Calculated properties

TcCo$_2$B (Cmcm) was studied in r²SCAN, where its enthalpy of formation equals -0.1 eV atom⁻¹. Al2SiC2 (P3m1) (no spin) was studied in r²SCAN, where its enthalpy of formation equals -0.1 eV atom⁻¹. Within r²SCAN, Fe$_7$Ta$_3$O$_{18}$ (P312) is found to have an enthalpy of formation of -2.1 eV atom⁻¹. ZnSnS (P$\bar{3}$m1) was studied in r2SCAN+rVV10, where its enthalpy of formation equals -0.3 eV atom⁻¹. AlV$_2$O$_4$ (P2$_1$2$_1$2$_1$) was studied in r2SCAN+U, where its enthalpy of formation equals -2.7 eV atom⁻¹. Within r²SCAN, Os$_6$PtB$_7$ (P$\bar{6}$m2) is found to have an enthalpy of formation of -0.2 eV atom⁻¹. Mn4Ir2Zn2C (P4/mmm) was studied in r²SCAN, where its enthalpy of formation equals -0.2 eV atom⁻¹. Cr$_3$CN$_2$ (Immm) was studied in r²SCAN, where its enthalpy of formation equals -0.5 eV atom⁻¹. Within r2SCAN+rVV10, ErYO$_2$(SeO$_4$) (C2/c) is found to have an enthalpy of formation of -2.6 eV atom⁻¹. Within GGA-PBEsol, K$_2$Cu$_4$Fe$_2$S$_5$ (I4/mmm) is found to have an enthalpy of formation of -0.6 eV atom⁻¹. Zn3Ge3N4 (P21) was studied in r²SCAN, where its enthalpy of formation equals -0.2 eV atom⁻¹. Within r²SCAN, Li$_5$BeMn$_2$N$_3$S (Pc) is found to have an enthalpy of formation of -0.8 eV atom⁻¹.